First-principles data

LDA gives MoVS2Se2 (space group P3m1) (at 3 GPa) a density of states within about 0.2 eV of the Fermi level of 0.479 states/eV per atom, a spin polarisation near the Fermi level of -13.06 % and a largest spin moment on one atom of 0.354 μB.

HSE06 gives HfPtNiCu (space group Pmmm) a density of states within about 0.2 eV of the Fermi level of 0.488 states/eV per atom and a mean Fermi velocity of 4.388 10⁵ m/s.

r2SCAN predicts that Pd7Tl (space group I4/mmm) has a density of states within about 0.2 eV of the Fermi level of 1.275 states/eV per atom.

HSE06 gives Y2ZrP3 (space group I4/mmm) (-1% biaxial strain in the (001) plane) a density of states within about 0.2 eV of the Fermi level of 0.224 states/eV per atom, an energy relative to the unstrained cell of 3.789 meV/atom and a mean in-plane stress, positive in tension of -2.970 GPa.